Computed values

Task: estimate the r2SCAN+rVV10 result for one N₂ molecule on suspended monolayer h-BN containing a four-atom pore of one N and its three neighbours, edged by 6 atoms each terminated with one H (permeation TS).
Answer: calculated E_gap(Γ) for a sheet supercell of 74 atoms 3.20 eV